Calculated properties

- Lu3Ru2Ge3 in Cmcm, (010) surface, 10.5 Å film: HSE (remark: doubtful: it includes the strain energy of another functional's geometry) surface energy 1.2 J/m2